formula & system & theory & remark & result \\
\hline
bare a-InGaZnO4 & surface In atom (bonded to 3 O, and to F of the adsorbate; 0.7 Å below the adsorbate-free surface's top heavy atom) beside reacted NF3 (split into NO (with O from the slab, on O), F (on In and Zn) and 2 × F (on Ga)), areal coverage of 0.86 per square nanometer & HSE06 ΔSCF on r2SCAN+rVV10 geometries & its lab check passed, but had no case like this; one small patch, and a learned potential made the glass; its calibration, in a metal, may not carry over; other products may be lower & In 3d5/2 binding energy (referenced to the vacuum level of the adsorbate-free surface, calibrated to one measured line) 451.40 eV \\
a-SiO2 (F coverage: 4.1 nm⁻²) & aniline adsorbed, 1.45 nm² surface unit cell, gas-phase pressure of 10 Pa & transition-state theory on HSE06-D3(BJ)//r2SCAN+rVV10 & not checked against measurements; one patch of a glass that a learned potential made; the slab has a lower form & log10 of the equilibrium fractional coverage by the intact molecule at 250 °C, ignoring reactions -6.1 \\